{"compound": "amorphous Ga2O3", "system": "Ga atom (bonded to 4 O; 3.46 Å from the defect) at an O vacancy (charge 0; the missing O was bonded to 4 Ga; nearest metals Ga at 1.2 Å, Ga at 1.7 Å, Ga at 2.2 Å, Ga at 2.5 Å and Ga at 3.5 Å)", "method": "r2SCAN", "remark": "such values missed their lab check; a learned potential made the glass; the sign means little, as η is near 1", "C_Q(⁷¹Ga) [MHz]": -8.6, "ηQ": 0.91}
{"compound": "amorphous Ga-Zn oxide (Ga:Zn = 1:1)", "system": "Ga atom (bonded to 4 O; 2.57 Å from the defect) at an O vacancy (charge +2; the missing O was bonded to 2 Ga and 1 Zn; nearest metals Ga at 1.7 Å, Ga at 2.0 Å, Zn at 2.3 Å, Ga at 2.6 Å and Ga at 2.7 Å)", "method": "r2SCAN", "remark": "such values missed their lab check; a learned potential made the glass; the sign means little, as η is near 1", "C_Q(⁷¹Ga) [MHz]": 27.5, "ηQ": 0.96}
{"compound": "amorphous In-Ga-Zn oxide (In:Ga:Zn = 1:4:1)", "system": "Ga atom (neighbours O at 1.83, 1.89 and 1.94 Å; H at 1.52 Å; nearest metal Ga at 3.11 Å; 1.52 Å from the defect) at an O vacancy holding one H (charge -1; as H on metal; the missing O was bonded to 1 In and 2 Ga; nearest metals In at 1.7 Å, Ga at 1.9 Å, Ga at 1.9 Å, Ga at 3.2 Å and Ga at 3.6 Å)", "method": "HSE06 on r2SCAN geometries", "remark": "such values missed their lab check; a learned potential made the glass; metals trap two of the electrons, and in HSE06 such forms are almost never as stable as charge +1", "C_Q(⁷¹Ga) [MHz]": -26.8, "ηQ": 0.45}
{"compound": "non-crystalline In-Ga oxide of metal composition In:Ga = 1:5", "system": "Ga atom (bonded to 4 O at 1.80 to 1.88 Å) (the higher in coupling of 2 such), no defects, quench #4", "method": "LAK on r2SCAN geometries", "remark": "such values missed their lab check; a learned potential made the glass", "C_Q(⁷¹Ga) [MHz]": 25.0}